| Compound | Space group | System | Method | Result |
|---|---|---|---|---|
| rhombohedral CuMg3O4 | R-3m | - | vdW-DF-C09 | electronic DOS in a window of about ±0.2 eV centered on the Fermi energy 0.505 states/eV per atom; spin polarization P close to the Fermi level -99.97 %; maximum spin magnetic moment on a single atom 0.588 Bohr magnetons |
| monoclinic Mg3Pt2Ga4 | C2/m | - | BEEF-vdW | electronic DOS in a window of about ±0.2 eV centered on the Fermi energy 0.286 states/eV per atom |
| rhombohedral Mg4RhPd2Ag | R-3m | - | vdW-DF-C09 | electronic DOS in a window of about ±0.2 eV centered on the Fermi energy 0.407 states/eV per atom |
| hexagonal MgYCu2 | P6_3/mmc | under 10 GPa | HSE | electronic DOS in a window of about ±0.2 eV centered on the Fermi energy 0.539 states/eV per atom |
| tetragonal GeC | P-4m2 | - | optB86b-vdW | electronic DOS in a window of about ±0.2 eV centered on the Fermi energy 0.253 states/eV per atom |
| tetragonal Fe2CoAlC | P4/mmm | - | r²SCAN | electronic DOS in a window of about ±0.2 eV centered on the Fermi energy 0.506 states/eV per atom; spin polarization P close to the Fermi level -36.43 %; maximum spin magnetic moment on a single atom 2.114 Bohr magnetons |
| rhombohedral AgCu2In4 | R-3m | - | r2SCAN+SOC | electronic DOS in a window of about ±0.2 eV centered on the Fermi energy 0.345 states/eV per atom |
| tetragonal LaY4Cd5 | P4/mmm | - | WC | electronic DOS in a window of about ±0.2 eV centered on the Fermi energy 1.181 states/eV per atom |